First-principles data

When Ge on Si's site at the C core of the basal 90° Shockley partial in silicon carbide (P6_3mc, No. 186) (4H polytype, Burgers vector 1/3⟨1-100⟩, line along ⟨11-20⟩, glide plane (0001), core structure: glide set, with the double-period reconstruction, one defect per 12.3 Å of line) is calculated with r2SCAN, the distance between germanium and its closest atom in the bulk, charge 0 is 1.95 Å, the Löwdin charge of Ge in the bulk, charge state 0 is 0.89 e and the V_rel in bulk (charge state 0) is 3.0 Å^3.